Computed values

At the r2SCAN+rVV10 level, a Pca2_1 ZrO2 (011) slab in vacuum (8 cation layers) (polar c axis, 1 × (3 O → 2 N) per 38 Å² cell on each surface) (remark: not checked against measurements) shows an interlayer relaxation between cation layers 1 and 2 relative to the bulk (numbered from the positive polar surface) of -9.1 %, an interlayer relaxation between cation layers 2 and 3 relative to the bulk (numbered from the positive polar surface) of 1.0 %, an interlayer relaxation between cation layers 3 and 4 relative to the bulk (numbered from the positive polar surface) of -4.9 %, an interlayer relaxation between cation layers 4 and 5 relative to the bulk (numbered from the positive polar surface) of 2.8 %, an interlayer relaxation between cation layers 5 and 6 relative to the bulk (numbered from the positive polar surface) of 2.4 % and an interlayer relaxation between cation layers 6 and 7 relative to the bulk (numbered from the positive polar surface) of -2.2 %.
At the r2SCAN+rVV10 level, a free-standing α-Ga2O3(10-10) slab (corundum, R-3c) with 13 cation layers (clean slab, indexed to a 5.0 × 5.0 × 13.4 Å bulk cell) (remark: this method missed its lab check) shows an expansion (+) or contraction (−) of the 1–2 cation layer spacing relative to bulk (numbering starts at the outermost layer, both faces averaged) of -28.2 %, an expansion (+) or contraction (−) of the 2–3 cation layer spacing relative to bulk (numbering starts at the outermost layer, both faces averaged) of 15.6 %, an expansion (+) or contraction (−) of the 3–4 cation layer spacing relative to bulk (numbering starts at the outermost layer, both faces averaged) of -6.0 %, an expansion (+) or contraction (−) of the 4–5 cation layer spacing relative to bulk (numbering starts at the outermost layer, both faces averaged) of 2.6 %, an expansion (+) or contraction (−) of the 5–6 cation layer spacing relative to bulk (numbering starts at the outermost layer, both faces averaged) of -1.6 % and an expansion (+) or contraction (−) of the 6–7 cation layer spacing relative to bulk (numbering starts at the outermost layer, both faces averaged) of 0.4 %.
According to r2SCAN+rVV10, a free-standing 4-cation-layer film of hexagonal P-3m1 La2O3 with (0001) faces (indexed on a 3.9 × 3.9 × 6.1 Å cell, 2×2 supercell, 1 O per face each replaced by 2 F, per 53 Å² cell) (remark: not checked against measurements; it may have no barrier to the lower form; only metastable) has a (d_1,2 − d_bulk)/d_bulk for cation planes numbered from the face with higher E_vac of -0.5 %, a (d_2,3 − d_bulk)/d_bulk for cation planes numbered from the face with higher E_vac of 1.8 % and a (d_3,4 − d_bulk)/d_bulk for cation planes numbered from the face with higher E_vac of -0.7 %.
According to r2SCAN+rVV10, a Pca2_1 Hf0.5Zr0.5O2 (101) slab in vacuum (12 cation layers) (P ∥ c, alt. Hf/Zr planes, 1×2 cell, 1 O²⁻ per 74 Å² relocated from (−) face to (+) face) (remark: not checked against measurements) has an interlayer relaxation between cation layers 1 and 2 relative to the bulk (numbered from the positive polar surface) of -11.7 %, an interlayer relaxation between cation layers 2 and 3 relative to the bulk (numbered from the positive polar surface) of 5.2 %, an interlayer relaxation between cation layers 3 and 4 relative to the bulk (numbered from the positive polar surface) of -3.9 %, an interlayer relaxation between cation layers 4 and 5 relative to the bulk (numbered from the positive polar surface) of -0.3 %, an interlayer relaxation between cation layers 5 and 6 relative to the bulk (numbered from the positive polar surface) of 0.4 % and an interlayer relaxation between cation layers 6 and 7 relative to the bulk (numbered from the positive polar surface) of -0.3 %.